PBEsol gives BaLaSn in I4/mmm, no. 139 a shear modulus G of 17 GPa and an E of 43 GPa.
r2SCAN predicts that Na3Pd4Ge4 in I-43m has a magnetization M of 0.0 μB/atom.
r2SCAN gives PtSeO4 in P42/m, no. 84 a mass density of 6.30 g/cm^3, an E_hull (compound itself excluded from the hull) of 209 meV/atom and a cohesion energy of 3.75 eV per atom.
r2SCAN+rVV10 predicts that the (110) surface of fluorite-type SrCl2 in Fm-3m has a surface energy γ of 0.4 J m⁻².
r2SCAN predicts that BeIn2Te4 in I-4 has an electronic dielectric permittivity ε_el (r2SCAN meta-GGA) of 8.69.
r2SCAN gives η-Ti4Cu2O an enthalpy of formation of -1.0 eV per atom.
r2SCAN gives ζ-niobium pentoxide a mass density of 5.22 g/cm^3, an E_hull (compound itself excluded from the hull) of -75 meV/atom and a cohesion energy of 6.76 eV per atom. Measurements on it find a density of 5.29 g/cm³ (B, X-ray). Measurements on Nb2O5 (phase not stated) find a cohesive energy of 6.85 eV per atom (atomization enthalpy at 298 K, from measured heats, thermochemical cycle).
Boltzmann equation in r2SCAN predicts that ZnIn2GeN4 in I-42m has a wave-like tunneling fraction of the lattice thermal conductivity at 300 K from the Boltzmann transport equation with r2SCAN of 0.37 %, a highest-to-lowest directional ratio of lattice thermal conductivity κ_l at 300 K obtained by solving the BTE with r2SCAN force constants of 1.00, a lattice thermal conductivity along the least conductive direction at 300 K (BTE, r2SCAN) of 38.94 W m⁻¹ K⁻¹, a mean relative phonon linewidth at 300 K (BTE, r2SCAN) of 0.76 % and an average κ_L at 300 K (BTE, r2SCAN) of 38.95 W m⁻¹ K⁻¹.
r2SCAN+D4 predicts that SiSeS in P21/c has a volume per atom of 25 Å³ per atom.
linear response in r2SCAN gives Nb2CuSi2 in Immm, no. 71 a total EPC strength of 0.37.
r2SCAN predicts that CaHfNi2 in Fm-3m, no. 225 has a mass density of 8.27 g/cm^3, an E_hull (compound itself excluded from the hull) of 337 meV/atom, a cohesion energy of 4.49 eV per atom and a DOS(E_F) of 0.65 per eV per atom.
r2SCAN predicts that a (010)-oriented surface of Ag2CdSiSe3S in Pc, no. 7 has a surface energy γ of 0.2 J m⁻².
r2SCAN gives Ca2In2O5 in Pnma, no. 62 a shear modulus G of 46 GPa and an E of 122 GPa.
r2SCAN+rVV10 gives Ca5Au2 in C2/c a minimum plasma energy over polarizations of 2.82 eV, an intermediate-to-maximum principal plasma frequency ratio of 0.92, an integrated solar absorptance A_sol of an optically flat surface of 32 %, a daylight transmittance at a film thickness of 10 nm of 46 %, a localized surface plasmon resonance quality factor −ε_1/ε_2 at 1550 nm of 0.92 and a reflectivity R(λ = 1550 nm) of 80 %.
r2SCAN's bands fitted to HSE06's (with spin-orbit coupling) gives BeAl2SiN4 in I-42m a HSE06+SOC band gap of the bands used of 4.68 eV.
r2SCAN+rVV10, with independent particles predicts that YPb3 in Pm-3m, no. 221 has an imaginary part of the film's refractive index at 365 nm of 3.20 and a refractive index n of the film at 365 nm of 1.59.
r2SCAN+rVV10 gives LiTa3O8 in C2/c a shear modulus G of 71 GPa and an E of 180 GPa.
r2SCAN predicts that Mn2FeAl4 in C2/m has an enthalpy of formation of -0.3 eV per atom.
r2SCAN gives a (061)-oriented surface of NaHgIn4 in Cmmm, no. 65 (remark: perhaps lowered by a distortion) a surface energy γ of 0.4 J m⁻².
r2SCAN, with independent particles gives HfTaN in P4/nmm an imaginary part of the film's refractive index at 365 nm of 1.52 and a refractive index n of the film at 365 nm of 2.49.
r2SCAN+U predicts that BaCuO2 in P4/mmm has an enthalpy of formation of -1.8 eV per atom.
r2SCAN+U gives BiCrO4F in P21/c, no. 14 (temperature: 300) a phonon thermal conductivity κ_ph in the direction where it is highest, from the Boltzmann equation with r2SCAN+U at 300 K of 1.14 W m⁻¹ K⁻¹, a directionally averaged isotopically pure lattice thermal conductivity κ_lat at 300 K from the Boltzmann transport equation with r²SCAN+U of 0.95 W m⁻¹ K⁻¹, a four-phonon contribution to the total scattering rate of heat-carrying phonons at 300 K (BTE, r2SCAN+U) of 17.0 %, a phonon mean free path at 50% cumulative lattice thermal conductivity at 300 K (BTE, r2SCAN+U) of 5.9 nm, a κ_ph,a (300 K, r2SCAN+U BTE) of 0.89 W m⁻¹ K⁻¹ and a lattice thermal conductivity along the b axis at 300 K (BTE, r2SCAN+U) of 0.81 W m⁻¹ K⁻¹.
r2SCAN gives Y4ThN5 in I4/m, no. 87 a K_0 of 172 GPa.
HSE06 predicts that Sr2Al2O5 in Ima2, no. 46 has a volume per atom of 12 Å³ per atom.
r2SCAN+rVV10 predicts that the (102) surface of Zr2Se3S in Pm has a surface energy γ of 0.4 J m⁻².
r2SCAN predicts that Heusler Ni2TaGa has a shear modulus G of 52 GPa and an E of 144 GPa.
r2SCAN, of the electrons alone, at long wavelengths gives Na2CaP4O12 in P4/nbm an index of refraction of 1.581 and a birefringence Δn of 0.045.
r2SCAN gives a (11-1)-oriented surface of Sr2RhHfO6 in C2/m, no. 12 a surface energy γ of 1.3 J m⁻².
r2SCAN gives Mn2InCr3Se8 in R-3m an enthalpy of formation of -0.8 eV per atom.
r2SCAN+rVV10 gives Ag2In2SeS3 in C2, no. 5 a mass density of 5.15 g/cm^3, an E_hull (compound itself excluded from the hull) of 5 meV/atom and a cohesion energy of 3.47 eV per atom.
PBEsol predicts that the (131) surface of Sc3AsTe2 in C2/m has a WF of 3.6 eV.
HSE06 gives KNd2CuS4 in Cmcm, no. 63 (remark: 4f levels left out) a calculated E_g of 1.9 eV.